DFT results

Q: What does PBE give for tetragonal PbF2 (lead fluoride) in P4/nmm?
A: The enthalpy of formation is -2.31 eV/atom.
Experiment gives PbF2 (phase not stated) a formation enthalpy of -664 kJ/mol (298 K).

Task: estimate the PBE result for B2S2O9 in C2.
Answer: enthalpy of formation -1.58 eV/atom

Q: What does r2SCAN+U give for Ba2GeMoO6 in Fm-3m?
A: The enthalpy of formation is -2.52 eV/atom.

Q: What does r2SCAN+D4 give for trigonal Lu2SbO3Br3 in P-3m1?
A: The enthalpy of formation is -2.42 eV/atom.

Task: estimate the r2SCAN+U result for monoclinic Na3Li5Fe4O12 (sodium lithium iron oxide) in C2.
Answer: enthalpy of formation -1.75 eV/atom

Q: What does r2SCAN give for Hf5Be2P in I4/mcm?
A: The enthalpy of formation is -0.39 eV/atom.

Task: estimate the r2SCAN result for monoclinic CrSiP2N6 in C2/c.
Answer: enthalpy of formation -0.61 eV/atom

Q: What does HSE06 give for rhombohedral InAsF6 in R-3m?
A: The enthalpy of formation is -2.19 eV/atom.

Q: What does PBE give for orthorhombic InGaS3 (indium gallium sulfide) in Cmc21?
A: The enthalpy of formation is -0.63 eV/atom.

Q: What does r2SCAN+D4 give for hexagonal GaS?
A: The enthalpy of formation is -0.78 eV/atom.
Measurements on it find a formation enthalpy of -46.4 kcal/mol (298 K, combustion calorimetry).

Q: What does r2SCAN give for orthorhombic LuTiNi2H6 (lutetium titanium nickel hydride) in Amm2?
A: The enthalpy of formation is -0.43 eV/atom.

Task: estimate the HSEsol result for zinc-blende AgI.
Answer: enthalpy of formation -0.36 eV/atom
In the lab, it shows a formation enthalpy of -14.91 kcal/mol (zinc blende (γ)).

Task: estimate the r2SCAN result for CsCl-type CaPd.
Answer: enthalpy of formation -0.66 eV/atom

Q: What does r2SCAN give for tetragonal intermetallic MgCo2Ni2Ga3 in P4/mmm?
A: The enthalpy of formation is -0.23 eV/atom.

Q: What does r2SCAN give for orthorhombic KHF2 in Fmm2?
A: The enthalpy of formation is -2.41 eV/atom.
Experiment gives KHF2 (I4/mcm) a formation enthalpy of -928.4 kJ/mol (298 K).

Task: estimate the r2SCAN+U result for monoclinic MnVO3 (manganese vanadium oxide) in Cc.
Answer: enthalpy of formation -2.28 eV/atom

Q: What does r2SCAN+U+rVV10 give for tetragonal MnBr2 (manganese bromide) in I-42d?
A: The enthalpy of formation is -1.17 eV/atom.
In experiments on MnBr2 (P-3m1), the formation enthalpy is -92 kcal/mol (298 K, from Mn(s) and liquid Br2, evaluated from literature data).

Task: estimate the PBE result for trigonal Ba3Sb2 (barium antimonide) in P-3m1.
Answer: enthalpy of formation -1.05 eV/atom
In experiments on Ba3Sb2 (phase not stated), the formation enthalpy is -733 kJ/mol.

Q: What does r2SCAN give for K2LaClF4 in P4/mmm?
A: The enthalpy of formation is -3.55 eV/atom.

Q: What does r2SCAN give for tetragonal intermetallic YPt5Al2 in I4/mmm?
A: The enthalpy of formation is -1.14 eV/atom.

Q: What does r2SCAN give for monoclinic MgPtSi (magnesium platinum silicide) in P21/c?
A: The enthalpy of formation is -0.74 eV/atom.

Q: What does r2SCAN+U+rVV10 give for Cs2CrGeCl6 in I4/mmm?
A: The enthalpy of formation is -1.64 eV/atom.

Task: estimate the r2SCAN result for monoclinic Fe2O3 (iron oxide) in Cm.
Answer: enthalpy of formation -1.62 eV/atom
Experiment gives Fe2O3 (R-3c) a formation enthalpy of -824.25 kJ/mol (298.15 K).

Q: What does r2SCAN give for BaH(NH2) in C2/m?
A: The enthalpy of formation is -0.59 eV/atom.